Task: estimate the LAK on r2SCAN geometries result for 4H-SiC (P63mc) with Pb on 6.25% of the C sites (3.0×10²¹ cm⁻³) (periodic array of neutral dopants, site beside 4 Si (hexagonal), at the undoped r2SCAN lattice, site symmetry 3m, no spin-orbit coupling) (remark: not checked against measurements; the structure may be peculiar to so small a cell; another form is close in energy, and other methods may prefer it; the doped cell is a semimetal; the conduction band edge is ill-defined).
Answer: doping-induced shift of the fourth-lowest split conduction-band-edge level 0.530 eV and relative spectral weight of the fourth-lowest level of the split CB edge 30 %